| Crystal | System | Theory | Remark | Core-level C 1s binding-energy shift (relative to C bonded to 3 H and C in gaseous CCTBA) [eV] |
|---|---|---|---|---|
| fluorinated (-111) face of monoclinic-phase HfO2 carrying 18.3 fluorine atoms per square nanometer | C atom (bonded to 3 H and C; one of 3 alike) of intact adsorbed dicobalt hexacarbonyl tert-butylacetylene, adsorption density 0.76 nm⁻² | HSE06 ΔSCF on r²SCAN+rVV10 geometries | not checked against measurements; the surface is metastable, as it has a lower form; a bond of the surface opens; less sure, as electrons probably drifted into a level that the hole pulls down | 0.20 |